DFT results

ZnTe (F-43m) with P on 3.12% of the Te sites (5.6×10²⁰ cm⁻³) (periodic array of neutral dopants, at the undoped r2SCAN+rVV10 lattice, no spin-orbit coupling) was studied in LAK on r²SCAN geometries (remark: not checked against measurements), where its distance of the Fermi level below the top of the valence band when as many holes are added to the undoped host's rigid bands equals 0.161 eV and its N(EF) of the undoped host with rigid bands at the same hole concentration equals 5.2e+21 per eV per cm³.

The nearest metal to an H on metal at interstitial H (charge -1) in a-InGaZnO (In:Ga:Zn = 2:1:2) was studied in LAK ΔSCF on r²SCAN geometries (remark: not checked against measurements; a learned potential made the glass; some sites aren't minima in HSE06; some sites include a lasting rearrangement of the glass; most sites probably have a lower form), where its 1σ spread of the In 3d core-level binding-energy shift over 7 sites where that atom is In equals 0.21 eV.

Within DFT (r2SCAN), B on C's site next to P on Si's site in 3C-SiC (F-43m) (3C polytype, charge 0, C3v symmetry, atom: the defect's P, with 3 C and 1 B as neighbours) is found to have a largest principal self-force constant with all other atoms frozen of 31.8 eV/Å², a middle eigenvalue of the on-site force-constant matrix with all other atoms held fixed of 27.3 eV/Å² and a smallest eigenvalue of the on-site force-constant matrix with all other atoms held fixed of 27.3 eV/Å².

an extra Ti atom in amorphous Ni60Nb40 (relaxed from the largest voids, mean over sites) was studied in DFT (r2SCAN) (remark: a learned potential made the glass), where its Bader effective charge of Ti at its stable site, positive for electron loss equals 1.17 e, its atoms-in-molecules (AIM) volume of Ti at its stable site equals 9.9 Å³, its Ti magmom, relaxed site equals 0 μB and its shortest interatomic distance from Ti after relaxation equals 2.30 angstrom.

Within DFT (r2SCAN), an excess Ir atom in non-crystalline LaAlO₃ (Fermi level in the centre of the gap) (remark: not checked against measurements; a learned potential made the glass) is found to have an energetically favoured charge state of 1 e.

Within DFT (r2SCAN), an O atom (bonded to 4 Zn; 3.39 Å from the defect) at an O vacancy (charge +2; the missing O was bonded to 1 In and 3 Zn; nearest metals Zn at 2.2 Å, Zn at 2.2 Å, In at 2.6 Å, Zn at 2.6 Å and Zn at 3.5 Å) in indium zinc oxide (amorphous, 1 In per 3 Zn) (remark: not checked against measurements; a learned potential made the glass; without the cell's charged background, about 0.2 eV higher per unit of positive charge; with the core hole its sign may differ) is found to have an initial-state O 1s core-level binding energy shift relative to the O average in the defect-free film of 0.29 eV and an initial-state O 1s core-level shift (CLS) from the same atom's binding energy in the pristine structure of 0.47 eV.

A Si atom (in C5H16NSi, which has no bond to the surface; bonded to 3 C and N) of reacted SiMe3(NMe2) (turned into C5H16NSi (with H from the slab, with no bond to the surface)) on GaAs(100)-(2×2), ending in As dimers with one H each (coverage 0.78 per nm²) was studied in PBEsol ΔSCF on r²SCAN+rVV10 geometries (remark: not checked against measurements; other products may be lower), where its Si 2p3/2 BE shift relative to gas-phase TMSDMA (Si bonded to N and 3 C) equals 1.11 eV.

Within hybrid DFT (HSE06), yttrium-doped Hf₀.₇₅Zr₀.₂₅O₂ in the polar Pca2_1 phase, Y on 12.5% of cation sites with compensating V_O on 3.12% of O sites (unstressed, disorder represented by a single Hf₂₁Zr₇Y₄O₆₂ quasirandom cell) (remark: not checked against measurements) is found to have a theoretical E_gap (counting any defect levels) of 5.44 eV.